Calculated properties

Pca2_1 Hf0.5Zr0.5O2(111) ferroelectric capacitor with Rh(111) electrodes under short-circuit boundary conditions, 6 cation planes thick, ordered alloy, fcc Rh strained to fit the film, abrupt single-domain model, polarization counted from cubic fluorite, with 1/2 O added for each outermost cation at its top interface, polarized toward the top interface by r2SCAN+rVV10 (remark: not checked against measurements) → out-of-plane polarization in the film's middle as a share of the bulk's 128 %